DFT results

[r²SCAN] TaP (space group I41md, no. 109), freestanding (001) thin film (t = 1.14 nm), 8 atomic layers, unlike faces with the top one Ta-terminated, with 9 H atoms/nm² adsorbed in an ordered layer on the top face: optimized spacing between layers 1 and 2, counted from the top surface = 0.903 Å, optimized spacing between layers 2 and 3, counted from the top surface = 1.893 Å, optimized spacing between layers 3 and 4, counted from the top surface = 0.969 Å
[r²SCAN] Pt2Si (space group I4/mmm, no. 139), freestanding (112) thin film (t = 0.81 nm), 4 atomic layers: optimized spacing between layers 1 and 2, counted from the top surface = 1.983 Å, optimized spacing between layers 2 and 3, counted from the top surface = 2.004 Å, optimized spacing between layers 3 and 4, counted from the top surface = 1.983 Å
[r²SCAN] Cu2Al3 (space group P-3m1, no. 164), freestanding (0001) thin film (t = 0.5 nm), 5 atomic layers, both faces Al-terminated and cut 0.95 Å above the next Cu layer: optimized spacing between layers 1 and 2, counted from the top surface = 0.719 Å, optimized spacing between layers 2 and 3, counted from the top surface = 0.942 Å, optimized spacing between layers 3 and 4, counted from the top surface = 0.942 Å
[r²SCAN] Al3Ti (space group I4/mmm, no. 139), freestanding (112) thin film (t = 2.97 nm), D022 structure, 13 atomic layers (remark: magnetic here, unlike the bulk, perhaps spuriously): optimized spacing between layers 1 and 2, counted from the top surface = 2.281 Å, optimized spacing between layers 2 and 3, counted from the top surface = 2.294 Å, optimized spacing between layers 3 and 4, counted from the top surface = 2.284 Å